Computed values

## SiC4 (Pn-3m)
r2SCAN results
net magnetic moment μ: 0.0 μB/atom

## monoclinic BaLaScZrO6 (#7)
r2SCAN results
optical permittivity ε_opt: 4.56
lowest zone-center optical phonon frequency: 81 cm-1
highest optical phonon frequency for q → 0 including the nonanalytic term: 762 cm-1
mean polar phonon frequency: 155 cm-1